Calculated properties

1. dissociation of adsorbed CH3CCH into adsorbed CH3CC and H on Mo(321): RPBE//rev-vdW-DF2 Ea from the adsorbed reactant 0.91 eV, energy of the activated complex relative to the reactant in the gas phase -1.92 eV
2. aqueous cleavage of the Si-F bond of Si(OSiH3)3-F (a cluster model of fluorinated SiO2) by H3PO4, with 3 extra explicit water molecules and 1 M etchant, via an associative route: ωB97M-V/C-PCM//B3LYP-D4 (remark: this method missed its lab check; in ωB97M-V/SMD it lies below a neighboring minimum, so is no barrier from that side) Gibbs free energy change at 25 °C from the separated reactants to transition state 1 (Si-O bond-forming step) 48.1 kJ/mol
3. Ge-doped 4H-SiC (P6₃mc, 1.0×10²¹ cm⁻³, 2.08% of C sites substituted), neutral impurity under periodic boundary conditions, cubic-like (k) site surrounded by 4 Si, site-symmetry group 3m, cell held at the undoped r2SCAN lattice, without spin-orbit coupling: HSE06 on r2SCAN geometries (remark: not checked against measurements; another form is close in energy, and other methods may prefer it) cell volume times rms matrix element of the dopant potential between conduction states separated by 1.18 Å⁻¹ and lying 0.00 eV from the band edge 39 eV Å³
4. a shorted capacitor of wurtzite AlN (0001) between N-ended VN(111) electrodes, 8 cation planes thick, rock-salt VN strained to fit the film, abrupt single-domain model: r2SCAN+rVV10 (remark: not checked against measurements) mean out-of-plane polar cation–anion off-centring in the bulk material 0.59 Å
5. W(100) without adsorbates, one impact of a neutral 25 eV He atom, normal incidence, impact parameters 0.70 Å to top-layer W and 1.57 Å to W at depth 1.5 Å, slab at 0 K, depth measured from the topmost host atom, positive inward: r2SCAN molecular dynamics (remark: one trajectory, not a mean) increase in potential energy at t = 0.4 fs 0.03 eV, increase in potential energy at t = 2.2 fs 0.10 eV, increase in potential energy at t = 4.1 fs 0.26 eV, increase in potential energy at t = 6 fs 1.29 eV, increase in potential energy at t = 8.1 fs 12.71 eV, increase in potential energy at t = 8.6 fs 15.08 eV
6. bare Cu(111), reaction [C2F3O2]* + HfCl4 → Cl* + [C2F3O2]HfCl3* at a full inhibitor layer of CF3COOH (bound by CF3COOH → C2O2F3* + ½ H2; 6.1 per nm²), 1.48 nm² cell, gas at 10 Pa: transition-state theory on optB88-vdW//r2SCAN+rVV10 (remark: not checked against measurements; a chelated product may be lower; from a constrained structure, not a true saddle; the top may be a constrained point on the way into the layer; with estimated vibrations) common logarithm of the rate coefficient for the reverse process (per second) at 250 °C -3.0
7. hydroxylated anatase TiO2(001), OH_t density = 4.7 nm⁻² (t = terminal), reaction O-Ti(OiPr)3* + H2O → O-Ti(OH)(OiPr)2* + iPrOH (co-reactant's ligand exchange; following O-H* + Ti(OiPr)4 → O-Ti(OiPr)3* + iPrOH; the grafted Ti is bonded to one O and one OH of the surface), 1.28 nm² supercell: ωB97M-V//r2SCAN+rVV10 (remark: not checked against measurements) adsorption energy before reaction (negative if bound) -0.57 eV, energy of reaction from isolated reactants to isolated products, at the best site identified -0.06 eV
8. monoclinic VBr2 (C2/m): optB88-vdW//rev-vdW-DF2 (remark: not checked against measurements; open d shells are described poorly without a U) enthalpy of formation at 298 K from solid V and Br2 gas at 1 bar (harmonic approximation) -1.151 eV atom⁻¹